Computed values

PBEsol on r²SCAN geometries run on V at an Ta site in a-Ru37Ta37N26, average over sites (remark: not checked against measurements; a learned potential made the glass; only 1 site gave a value; sites were chosen for an easy hop of the host's atom) finished: binding energy to a neighbouring Ta vacancy (positive if they attract) = -0.14 eV, activation energy of the vacancy hop relative to Ta's own (barrier difference less binding) = -0.29 eV